Calculated properties

compound & space group & method & result \\
\hline
α-Zr2O(PO4)2 & C2/m & DFT (r2SCAN) & B/G 1.74; longitudinal sound velocity 6.41 km s⁻¹; transverse speed of sound 3.65 km s⁻¹; mean sound velocity v$_m$ 4.06 km s⁻¹; Debye temperature 510 K; minimum lattice thermal conductivity 1.4 W/m·K \\
orthorhombic perovskite TbRhO$_3$ & - & DFT (r2SCAN) & bulk modulus 209 GPa \\
Ni$_2$ZnGa$_2$ & P$\bar{3}$m1 & DFT (r2SCAN) & CIELAB lightness 71; redness (a*) 3; CIELAB b* -5; CIELAB chroma C* 6 \\
Ba$_3$Sr$_4$In & P4/mmm & DFT (r2SCAN) & bulk modulus 13 GPa \\